[LDA] Y2O3 (P4_2/mcm): energy of formation = -3.60 eV per atom [experiment: Y2O3 (cubic, Ia-3): formation enthalpy = -1905 kJ/mol, or -3.949 eV/atom (298 K)]